Crystal & Symmetry & System & Theory & Remark & Isotropic ⁶⁹Ga hyperfine coupling a [MHz] & Axial ⁶⁹Ga hyperfine coupling b (A∥ = a + 2b) [MHz] \\
\hline
wurtzite GaN & P63mc & Li on Ga's site next to Sc on Ga's site, charge -1, spin 1/2, about C1 symmetry, nucleus: Ga with 4 N at 1.92 to 1.95 Å, 1.95 Å from the atom with the most spin & DD-PBE0 on HSE06 geometries & the isotropic part lacks core polarization & -89.6 & 2.69 \\